Computed values

[r2SCAN+U] Cs2CrIF6 (I4/mmm): magnetic moment per atom = 0.30 μ_B/atom
[r2SCAN meta-GGA] Ta6FeRu5 (Immm): magnetic moment per atom = 0.00 μ_B/atom
[r2SCAN meta-GGA] V9Au2Al (Pmmm): magnetic moment per atom = 0.01 μ_B/atom
[r2SCAN meta-GGA] LiGdAuAl (F-43m): magnetic moment per atom = 0.00 μ_B/atom